DFT results

## orthorhombic Mn2Pd5Si (space group #55)
PBEsol+DMFT results
remark: not the ground state
largest lasting moment of a d shell in the paramagnet: 4.108 μB
largest instantaneous moment of a d shell: 4.178 μB

## trigonal ZrAs2O6F2 (space group #164)
rev-vdW-DF2 results
volume: 15.1 Å³ per atom

## hexagonal Bi3Se3O (space group #176)
r2SCAN meta-GGA results
formation energy: -0.53 eV per atom

## monoclinic La3In4Ge2 (space group #12), +3% biaxial strain parallel to (001)
HSE06 hybrid DFT results
computed band gap: 0.00 eV

## triclinic C6Al2Cl10N2S4 (space group #2), at 1.5 gigapascals
HSE06+D3 results
computed smallest direct gap: 1.520 eV

## tetragonal AgBGeO4 (space group #82)
DD-RSH-CAM results
onset of strong absorption (10 per μm): 7.764 eV
reflectance at 589 nm: 5.928 %
refractive index at 589 nm: 1.644
extinction coefficient at 589 nm: 0.000
refractive index at 193 nm: 1.834
extinction coefficient at 193 nm: 0.020

## trigonal Li2SnBr6 (space group #162)
rev-vdW-DF2 results
remark: doubtful
hole mass (harmonic mean over directions): 0.906 m_e

## Au8Ag3 (space group C2/m), -1.5% biaxial strain in the (001) plane
r2SCAN+SOC results
density of states within about 0.4 eV of the Fermi level: 0.267 states/eV per atom

## Fe3Co3Pt2Ni2 (space group Pm)
EAM (force field) results
remark: doubtful: it relaxed to a cell whose proportions differ from the given one's by over 8%
lowest optical phonon at the zone centre (negative if imaginary): 84.97 cm⁻¹

## tetragonal Ti2Co2In (space group #127)
vdW-DF-cx results
remark: doubtful: it includes the strain energy of another functional's geometry
formation energy: -0.35 eV per atom

## Fe4CoSb4 (space group I4/m)
r2SCAN meta-GGA results
density of states within about 0.2 eV of the Fermi level: 0.432 states/eV per atom
spin polarisation near the Fermi level: -1.13 %
largest spin moment on one atom: 2.745 μB

## tetragonal Pb4HgO5 (space group #87)
MS-PBEl results
computed band gap: 0.97 eV

## rhombohedral IrNi2AgO6 (space group #146)
r2SCAN+rVV10 results
remark: doubtful
formation energy: -0.80 eV per atom

## monoclinic TiCo5 (space group #8), +0.75% biaxial strain parallel to (010)
EAM (force field) results
volume: 12.2 Å³ per atom

## monoclinic TiSeTe (space group #11), lattice parameters set to HfSeTe values
r2SCAN+D3(BJ) results
computed band gap: 0.00 eV

## orthorhombic Ag2Se3 (space group #71), lattice parameters set to Ag2Te3 values
DFT-LDA results
computed band gap: 0.00 eV